DFT results

Formula; Symmetry; Case; Method; ¹⁴N isotropic hyperfine coupling constant [MHz]; ¹⁴N anisotropic hyperfine constant b (A∥ = a + 2b) [MHz]; ¹⁴N quadrupole coupling constant e²qQ/h [MHz]; Spin density integrated over the atom's Voronoi cell [electrons]
β-Si3N4; P63/m; vacancy of N next to a vacancy of Si, charge 0, spin 1/2, on the N site with 3 Si at a mean 1.73 Å, about Cs symmetry, nucleus: N with 3 Si at 1.70 to 1.75 Å, 2.7 Å from the atom with the most spin, mean of 2 alike; DD-PBE0 on HSE06 geometries; 6.56; 2.64; -2.24; 0.045